Simulation summary

LAK gives BaZnGe (P6_3/mmc) (r2SCAN-optimized geometry) an a-axis ρ₀λ figure of merit in the constant-mean-free-path approximation of 66.8 ×10⁻¹⁶ Ω m², a ρ₀λ product along c (constant mean free path approximation) of 153 ×10⁻¹⁶ Ω m² and a ρ·λ (constant-MFP model, with ρ taken as 3/Tr σ) of 82.3 ×10⁻¹⁶ Ω m².
HSE06 on r²SCAN geometries gives a Ga atom (neighbours O at 1.78, 1.85, 1.86 and 1.88 Å; nearest metal Ga at 3.05 Å; 2.3 Å from the defect) at an O vacancy holding two H (charge +1; as unbonded H and H on metal; the missing O was bonded to 3 Ga; nearest metals Ga at 1.7 Å, Ga at 2.1 Å, Ga at 2.5 Å, Ga at 3.0 Å and Ga at 3.4 Å) in amorphous Ga-Zn-O with Ga:Zn = 5:1 (remark: a learned potential made the glass; this method's Ga and In couplings were 30 to 70% too small in two measured radicals; the isotropic part lacks core polarization; this form is never the stable one in HSE06) a Ga-69 isotropic HFCC of -105 MHz, a principal hyperfine parameter Aii(⁶⁹Ga), smallest by absolute value of -100 MHz, a principal ⁶⁹Ga hyperfine coupling constant of intermediate magnitude of -107 MHz and a ⁶⁹Ga HFC tensor principal value of greatest magnitude of -109 MHz.
r2SCAN meta-GGA gives an O atom (neighbours Zn at 1.87 Å (which has 4 O), Zn at 2.01 Å (4 O), Zn at 2.07 Å (6 O), In at 2.14 Å (6 O); 2.59 Å from the defect) at interstitial H (charge 0; as H on metal; nearest metals Zn at 1.9 Å, In at 2.7 Å, Ga at 2.9 Å, Ga at 3.2 Å and In at 3.2 Å) in amorphous InGaZnO4 (remark: a learned potential made the glass; the structure isn't a minimum in HSE06; this form is never the stable one in HSE06) a ¹⁷O isotropic hyperfine coupling constant of -16.1 MHz, a ¹⁷O hyperfine coupling Axx (smallest-magnitude principal value) of -7.4 MHz, an intermediate-magnitude principal component of the oxygen-17 hyperfine interaction of -7.5 MHz and a largest-magnitude principal component of the oxygen-17 hyperfine interaction of -33.6 MHz.
transition-state theory on PBEsol with r²SCAN+rVV10's prefactor predicts that a single Ir adatom on Cu_1ML/Ir(111) (pseudomorphic) (remark: not checked against measurements; the added element's arrangement is assumed; the prefactor is assumed, and may be tenfold off) has an exchange rate per path with a surface atom at 25 °C of 4.7e+09 s⁻¹, an exchange rate per path with a surface atom at 100 °C of 1.6e+10 s⁻¹ and an exchange rate per path with a surface atom at 250 °C of 6.7e+10 s⁻¹.
HSE06 on r²SCAN+rVV10 geometries predicts that charge-compensated La/Si co-doped polar orthorhombic ZrO2 (Pca2_1) with La on 12.5% and Si on 6.25% of cation sites and vacancies on 3.12% of O sites (zero stress, one Zr26La4Si2O62 SQS supercell, coherent switching path through the t-phase) (remark: not checked against measurements; the polar phase is strongly distorted; the tetragonal structure is distorted; the reversed state isn't stable) has an energy barrier to the tetragonal phase of 8.6 meV per formula unit.
r²SCAN ΔSCF on r²SCAN+rVV10 geometries gives H-covered Si(100)-p(2×1) with all dimers doubly occupied (one H per dimer Si) a BE(Si 2p3/2) relative to E_vac for interior atoms ~4 Å beneath the surface (single-line experimental calibration) of 103.85 eV.
r²SCAN with HSE06 band edges predicts that chlorine at the oxygen position in rhombohedral BaTiO3 (growth conditions chosen to minimise the dopant's formation energy, chemical potentials of -3.57 eV (Cl) and -4.86 eV (O) referenced to the elements) (remark: not checked against measurements) has an E_f(q = +1, EF = E_VBM) of -1.25 eV and a formation energy ΔEf with the Fermi level at the center of the bandgap of 0.73 eV.
rev-vdW-DF2 gives CCHCHCHC(C)CHC adsorbed on Ru(0001) with a precoverage of 3.9 CO nm⁻² (slab cell with a surface area of 1.02 nm²) a minimum adsorbate–surface C–Ru distance of 1.97 Å and a maximum C-C bond length within the adsorbate of 1.48 Å.